formula; case; functional; remark; surface-normal component of the infrared intensity per cell [km/mol]
hydroxylated α-cristobalite SiO2(101) (single silanols, 4.9 OH/nm²); "band of the bend of OH bonded to Si (mixed with the Si-O stretch of OH bonded to Si; the lower in wavenumber of 2 such; one mode per cell) at the reacting site after the step O-H* + SiMe3(OEt) → O-SiMe2(OEt)* + CH4, supercell cross-section 1.6 nm²"; DFT (PBEsol); "not checked against measurements; the product may have lower forms"; 2.2